Computed values

According to r²SCAN, orthorhombic Co6Mn5Si(123) surface in Immm has a surface energy of 2.45 J/m².